Simulation summary

At the r2SCAN level, the (101) facet of orthorhombic Co1 Ge1 U1 (Pnma, no. 62) shows a surface formation energy of 1.29 J/m². At the r2SCAN level, the (011̄2) facet of rhombohedral Cd3 Ir1 O6 (R3̄, no. 148) shows a surface formation energy of 0.93 J/m². According to r2SCAN, the (100) surface of Au9Si2O8(NO3) (P1) has a surface formation energy of 0.37 J/m². At the r2SCAN level, the (112) facet of orthorhombic Ag1 Mg4 Sr1 (Cmcm, no. 63) shows a surface formation energy of 0.65 J/m². At the r2SCAN level, the (111) facet of cubic ordered Zr₁.₅Ti₀.₅Cu (Fd3̄m, no. 227) shows a surface formation energy of 1.83 J/m². At the r²SCAN+rVV10 level, the (100) facet of NaCl-type scandium monoselenide shows a surface formation energy of 0.62 J/m². According to r2SCAN, the (112) facet of tetragonal Al5 Li2 Mg1 (I4/mmm, no. 139) has a surface formation energy of 0.87 J/m². According to r2SCAN, the (110) facet of tetragonal Cu1 Ga2 Te4 (I4̄, no. 82) has a surface formation energy of 0.37 J/m². According to r²SCAN+rVV10, the (022̄1) facet of rhombohedral Ir3 Se8 (R3̄, no. 148) has a surface formation energy of 0.99 J/m². According to r2SCAN, the (101̄7) facet of rhombohedral Mn1 O3 Zr1 (R3̄, no. 148) has a surface formation energy of 0.85 J/m². According to r²SCAN+rVV10, the (110) facet of cubic As4 Si1 Sr4 (P4̄3n, no. 218) has a surface formation energy of 1.12 J/m². According to r²SCAN+rVV10, the (111) facet of triclinic Ag4 Hg3 Se9 Sn2 (P1, no. 1) has a surface formation energy of 0.39 J/m². At the r²SCAN+rVV10 level, the (403̄) facet of monoclinic Co2 Pd1 Se12 Ta4 (C2/m, no. 12) (non-spin-polarized) shows a surface formation energy of 0.27 J/m². According to r²SCAN+rVV10, the (010) facet of monoclinic O32 Pb7 Ti12 Zn1 (Cm, no. 8) has a surface formation energy of 1.26 J/m². According to r2SCAN, the (10-10) surface of Zr5Al3C (P63/mcm) has a surface formation energy of 1.70 J/m². At the r2SCAN level, the (110) surface of ThPb3 (Pm-3m) shows a surface formation energy of 0.62 J/m². At the r2SCAN level, the (110) facet of orthorhombic Ta1 V1 W1 (Imma, no. 74) shows a surface formation energy of 3.59 J/m². According to r2SCAN, the (311) surface of Ba2DySbO6 (Fm-3m) (remark: may be polar) has a surface formation energy of 1.52 J/m². At the r2SCAN level, the (101̄2) facet of hexagonal Ni1 Pb3 Tb5 (P6₃/mcm, no. 193) (non-spin-polarized) shows a surface formation energy of 1.05 J/m². According to r2SCAN, the (101̄4) facet of rhombohedral Ca1 Hf1 Sb2 (R3̄m, no. 166) has a surface formation energy of 0.53 J/m². At the r2SCAN level, the (310) facet of tetragonal Ge1 Sc5 Te4 (I4/m, no. 87) shows a surface formation energy of 0.49 J/m². According to r2SCAN, the (001) facet of tetragonal Bi₂O₂Se (bismuth oxyselenide) (I4/mmm, no. 139) (differently terminated) (remark: may be polar) has a surface formation energy of 1.49 J/m². According to r2SCAN, the (103) facet of tetragonal Ag2 Hg1 Se4 Si1 (I4̄2m, no. 121) has a surface formation energy of 0.30 J/m². At the r2SCAN level, the (110) facet of monoclinic Pd1 Si24 Ta11 (C2, no. 5) shows a surface formation energy of 1.96 J/m².